r²SCAN predicts that a (010)-oriented surface of orthorhombic Y₃Si₂O₈Cl in Pnma, #62 (outermost layer half a layer of YCl, subsurface O) has a lowest empty surface level below the bottom of the conduction band of 0.47 eV and a tensile surface stress τ averaged over in-plane directions of 0.6 N/m.

r2SCAN+rVV10 predicts that the (010) surface of Ga2Te3 in Cc (ending in GaTe2 over Te) has a lowest empty surface level below the bottom of the conduction band of 0.23 eV and a tensile surface stress τ averaged over in-plane directions of 0.0 N/m.

r2SCAN+U predicts that a (001)-oriented surface of orthorhombic VMnSbO₆ in Pbcn, #60 (outermost layer O, subsurface O and O) has a lowest empty surface level below the bottom of the conduction band of 0.26 eV and a tensile surface stress τ averaged over in-plane directions of 1.9 N/m.

r2SCAN+rVV10 gives a (110)-oriented surface of orthorhombic Sn₂Ca₅As₆ in Pbam, #55 (outermost layer Ca, subsurface As, Ca and SnAs₂) a lowest empty surface level below the bottom of the conduction band of 0.24 eV and a tensile surface stress τ averaged over in-plane directions of -0.6 N/m.

r2SCAN+U gives a (100)-oriented surface of piemontite (Ca₂MnAl₂Si₃O₁₃H) (outermost layer Ca, subsurface O, O and O) a lowest empty surface level below the bottom of the conduction band of 1.22 eV and a tensile surface stress τ averaged over in-plane directions of 2.8 N/m.

r2SCAN+U gives a (100)-oriented surface of orthorhombic NiDy₂BaO₅ in Immm, #71 (outermost layer NiDy2BaO5, subsurface NiDy2BaO5) (remark: 4f levels left out) a lowest empty surface level below the bottom of the conduction band of 0.19 eV and a tensile surface stress τ averaged over in-plane directions of 1.1 N/m.

r²SCAN predicts that the (201) surface of Ca2GeB2O7 in P-421m (ending in O over O, O and B) has a lowest empty surface level below the bottom of the conduction band of 0.52 eV and a tensile surface stress τ averaged over in-plane directions of 0.9 N/m.

r²SCAN gives a (110)-oriented surface of orthorhombic Pt₃Ta₂S₈ in Pbam, #55 (outermost layer Pt, subsurface S, S and Ta) a lowest empty surface level below the bottom of the conduction band of 0.21 eV and a tensile surface stress τ averaged over in-plane directions of 0.0 N/m.

r2SCAN+rVV10 predicts that a (001)-oriented surface of tetragonal Al₂GeTe in I4̄2d, #122 (outermost layer half a layer of Al, subsurface GeTe) has a lowest empty surface level below the bottom of the conduction band of 0.45 eV and a tensile surface stress τ averaged over in-plane directions of 0.3 N/m.

r²SCAN gives a (112)-oriented surface of tetragonal TiSr₃O₅ in I4/mcm, #140 (outermost layer half a layer of Sr₄O₂, subsurface 2 O) a lowest empty surface level below the bottom of the conduction band of 1.30 eV and a tensile surface stress τ averaged over in-plane directions of -0.8 N/m.

r2SCAN+U gives a (110)-oriented surface of monoclinic NbCrO₄ in C2/m, #12 (outermost layer O, subsurface O and Cr) a lowest empty surface level below the bottom of the conduction band of 0.22 eV and a tensile surface stress τ averaged over in-plane directions of 1.4 N/m.

r²SCAN gives a (001)-oriented surface of triclinic Bi₂B₈O₁₅ in P1̄, #2 (outermost layer O, subsurface BiB₂O₂) a lowest empty surface level below the bottom of the conduction band of 0.75 eV and a tensile surface stress τ averaged over in-plane directions of -0.4 N/m.

r2SCAN+rVV10 predicts that a (101)-oriented surface of orthorhombic SnZrS₃ in Pnma, #62 (outermost layer Sn, subsurface S and S) has a lowest empty surface level below the bottom of the conduction band of 0.14 eV and a tensile surface stress τ averaged over in-plane directions of 0.1 N/m.

r²SCAN predicts that a (110)-oriented surface of orthorhombic BaH₂TeO₂F₄ in Pmn2₁, #31 (outermost layer half a layer of H₂F₂, subsurface F) has a lowest empty surface level below the bottom of the conduction band of 0.66 eV and a tensile surface stress τ averaged over in-plane directions of 0.8 N/m.

r²SCAN gives a (100)-oriented surface of tetragonal Ag₂BaO₂ in I4₁/amd, #141 (outermost layer half a layer of Ag, subsurface BaAgO₂) a lowest empty surface level below the bottom of the conduction band of 0.70 eV and a tensile surface stress τ averaged over in-plane directions of 1.0 N/m.

r²SCAN gives a (121)-oriented surface of triclinic Mo₂Cu₃O₉ in P1̄, #2 (outermost layer half a layer of O, subsurface Cu) a lowest empty surface level below the bottom of the conduction band of 0.22 eV and a tensile surface stress τ averaged over in-plane directions of -0.4 N/m.

r2SCAN+U+rVV10 predicts that a (011̄3)-oriented surface of CdI2-type VI₂ (outermost layer I, subsurface V) has a lowest empty surface level below the bottom of the conduction band of 0.41 eV and a tensile surface stress τ averaged over in-plane directions of 0.2 N/m.

r2SCAN+rVV10 gives a (101̄)-oriented surface of monoclinic Ga₂BaAs₂ in P2₁/c, #14 (outermost layer Ga, subsurface BaGaAs₂) a lowest empty surface level below the bottom of the conduction band of 0.16 eV and a tensile surface stress τ averaged over in-plane directions of 0.1 N/m.

r²SCAN predicts that the (101) surface of GaAlP2 in I-42d (ending in half a plane of P over Ga, P and Al) has a lowest empty surface level below the bottom of the conduction band of 0.40 eV and a tensile surface stress τ averaged over in-plane directions of 1.6 N/m.

r2SCAN+U gives the (11-1) surface of Ni3Se4O10Cl2 in C2/m (ending in Cl over Ni) a lowest empty surface level below the bottom of the conduction band of 0.33 eV and a tensile surface stress τ averaged over in-plane directions of 0.3 N/m.

r2SCAN+rVV10 gives a (101̄)-oriented surface of monoclinic AlCs₃P₂ in P2₁/c, #14 (outermost layer Cs, subsurface Cs and 2 Cs) a lowest empty surface level below the bottom of the conduction band of 0.44 eV and a tensile surface stress τ averaged over in-plane directions of 0.3 N/m.

r²SCAN gives a (101̄)-oriented surface of monoclinic Cu₂PO₄F in C2/c, #15 (outermost layer O, subsurface O and Cu) a lowest empty surface level below the bottom of the conduction band of 0.27 eV and a tensile surface stress τ averaged over in-plane directions of 2.3 N/m.

r²SCAN predicts that a (120)-oriented surface of orthorhombic AgTeO₅N in Pbcn, #60 (outermost layer half a layer of Ag₂O₄, subsurface O, O, Te, O, N, N, O, Te, O, O, Ag₂O₄ and O) has a lowest empty surface level below the bottom of the conduction band of 0.14 eV and a tensile surface stress τ averaged over in-plane directions of 0.6 N/m.

r2SCAN+U gives a (010)-oriented surface of monoclinic Na₃FeCO₇P in P2₁/m, #11 (outermost layer half a layer of Na, subsurface O) a lowest empty surface level below the bottom of the conduction band of 0.74 eV and a tensile surface stress τ averaged over in-plane directions of 0.4 N/m.